Computed values

Crystal	Symmetry	Case	Theory	Remark	Result	measured
triclinic C6H4CuN5 (011) surface	P-1	terminated by half a layer of H, with H beneath, from the bulk band edges	HSE06 hybrid DFT	-	ionization energy 4.9 eV	-
orthorhombic TaBiO4	Pnna	substitutional F impurity at the O site, site 8e at 0.14 0.7 0.01, in the growth that favours it most	r2SCAN with HSE06 band edges	further charges may be stable	formation energy at the VBM for charge state +1 -2.84 eV	-
α-quartz GeO2	P3121	defect pair of a vacant O site and a substitutional F impurity at the O site	HSE06 hybrid DFT	-	ε(+/-) − E_v 4.13 eV; E_c − ε(+/-) 1.33 eV	-
trigonal Al3TbCl12 (10-10) surface	P3112	terminated by 2 Cl, with 2 Cl (out of TbCl2), 2 Al, 2 Cl, 2 Cl, 2 Cl and Tb2Cl6 beneath, from the bulk band edges	r2SCAN+rVV10	4f levels left out	conduction band minimum below the vacuum level 4.0 eV	-
tetragonal Pd4Sb (110) surface	I4/m	Pd-terminated, with Pd and Pd beneath	r2SCAN meta-GGA	-	E_vac − E_F 4.8 eV	-
chalcopyrite ZnSiAs2	I-42d	Cr on Zn's site	HSE06 hybrid DFT	-	ε(+/0) − E_v 0.12 eV; donor ionization energy (+/0) 1.65 eV; acceptor ionization energy (0/-) 1.15 eV; E_c − ε(0/-) 0.62 eV	-
orthorhombic GaNiAg2F7	Imma	-	r2SCAN+U	-	convex hull distance ΔE_hull 2 meV atom⁻¹; D_calc 5.55 g/cm^3	-
orthorhombic Sn3CdCs2Se8	P212121	antisite Cd on the Sn sublattice, site 4a at 0.23 0.43 0.98	r2SCAN+rVV10 with HSE06 band edges	further charges may be stable	number of unpaired electrons (q = +2) 0.00; number of unpaired electrons (q = 0) 0.00; number of unpaired electrons (q = -1) 1; number of unpaired electrons (q = -2) 0.00	-
monoclinic Nb2CaO6 (10-1) surface	C2/m	O-terminated, with O and NbO beneath	r2SCAN meta-GGA	-	E_SS − E_V (filled surface states) 0.60 eV; direction-averaged surface stress (tensile positive) 1.8 N/m	-
GaRuF6	R-3	(10-14) surface, ending in F over F and GaRuF2	r2SCAN meta-GGA	-	surface energy σ 0.8 J m⁻²	-
Rb2HfSb2O6	C2/m	-	r2SCAN+rVV10	-	convex hull distance ΔE_hull 60 meV atom⁻¹; E_coh per atom 5.03 eV/atom; D_calc 5.19 g/cm^3; DFT+SOC formation energy -2.207 eV/atom	-
hexagonal AgCaSb (10-10) surface	P63mc	AgSb-terminated, with 2 Ca beneath	r2SCAN+rVV10	-	vertical relaxation of surface silver (negative towards the centre of the slab) -0.15 Å; vertical relaxation of surface antimony (negative towards the centre of the slab) 0.05 Å	-
rhombohedral Cu2SrSi (10-11) surface	R-3m	terminated by half a layer of Sr, with Cu beneath	r2SCAN meta-GGA	-	surface energy σ 1.3 J m⁻²	-
chalcopyrite GaInP2	-	antisite P on the In sublattice	r2SCAN with HSE06 band edges	-	ZPL position for hole capture by a center of charge 0 1.10 eV; Franck–Condon relaxation energy on hole trapping by the 0 charge state 0.26 eV; mean phonon energy of the q → q + 1 hole-capture transition with q = 0 31 meV; lower bound to the Huang-Rhys S factor for hole capture at a centre in charge state 0 8.5; classical barrier for nonradiative hole capture in charge state 0 0.66 eV; vertical emission energy for radiative hole capture by the 0 state 0.84 eV	-
tetragonal MnCuSr2O3S	P4/nmm	dilute Ti impurity	r2SCAN meta-GGA	it replaces Mn; with a chemical potential of -2.03 eV for the replaced atom	heat of solution with respect to the pure elemental solute -6.11 eV	-
half-Heusler PtTmSb	-	substitutional N impurity at the Sb site, in the growth that favours it most	r2SCAN with HSE06 band edges	further charges may be stable	E_form (E_F at midgap) 4.48 eV	-
orthorhombic Zn2SrO3	Immm	substitutional N impurity at the O site, site 4j at 0.5 0 0.2, in the growth that favours it most	r2SCAN with HSE06 band edges	-	E_form (E_F at midgap) 2.19 eV	-
La2AgP2O	C2/m	(20-1) surface, ending in La over P	r2SCAN meta-GGA	-	calculated surface gap 0.00 eV	-
L10 IrMn	P4/mmm	dilute Ti impurity	r2SCAN meta-GGA	it replaces Mn; with a chemical potential of -0.91 eV for the replaced atom	heat of solution with respect to the pure elemental solute -1.91 eV	-
cubic Cd7HgTe8	F-43m	Te self-interstitial	HSE06 hybrid DFT	-	emission bandwidth at 300 K for electron capture by a center of charge +1 0.23 eV	-
cubic TiLaO3	Pm-3m	-	r2SCAN meta-GGA	-	total magnetic moment per atom 0.0 Bohr magnetons per atom	TiLaO3 (phase not stated): saturation moment per atom 0.0014 μB (polycrystal, 4.2 K, weak ferromagnet, approximate value)
Rb2CuTaSe4	Fddd	N on Se's site	r2SCAN+rVV10 with HSE06 band edges	further charges may be stable	acceptor ionization energy (0/-) 1.24 eV; E_c − ε(0/-) 1.67 eV	-
La2PS	P4/mmm	(100) surface, ending in half a plane of LaS over LaP	r2SCAN+rVV10	-	E_vac − E_F 2.2 eV	-
monoclinic Pt2CaBa3	C2/m	-	r2SCAN+rVV10	-	exfoliation energy per unit area 33.6 meV/Å^2; E_exf 193 meV atom⁻¹; N(E_F) of the monolayer 0.86 per eV per atom; work function of the layer 2.61 eV; monolayer total magnetic moment 0.65 μB per formula unit	-